DFT results

Formula  Space group  Method  Hole effective mass (harmonic mean over directions) [m_e]  Single-crystal elastic constant C11 [GPa]  Single-crystal elastic constant C12 [GPa]  Single-crystal elastic constant C13 [GPa]  Single-crystal elastic constant C33 [GPa]
NaCaSb  P4/nmm  PBEsol  1.815  36.92  3.30  15.88  40.17